Calculated properties

Mg6SeTe5 in R3 / PBEsol+D3(BJ) / calculated electronic band gap 2.2 eV
RbMgAgTe2 in I-4m2 / QSGW / calculated electronic band gap 3.1 eV
B2CaTe4 in Cccm / HISS+SOC / calculated electronic band gap 0.9 eV
Hg3S2Te in C2 / r2SCAN+rVV10 / calculated electronic band gap 1.3 eV